- Tl9Pd13 (P-3m1, #164), DFT-r2SCAN optimised crystal structure: hybrid DFT (HSE06) mean Fermi velocity vF 6.48 ×10⁵ m/s
- BePd2 (I4/mmm, #139), DFT-r2SCAN optimised crystal structure: DFT (PBEsol) mean Fermi velocity vF 8.67 ×10⁵ m/s
- InLi2 (Cmcm, #63), r²SCAN geometry, c < a < b setting: r²SCAN + SOC mean Fermi velocity vF 9.35 ×10⁵ m/s
- Ga6La (P4/nbm, #125), DFT-r2SCAN optimised crystal structure: DFT (r2SCAN) mean Fermi velocity vF 9.18 ×10⁵ m/s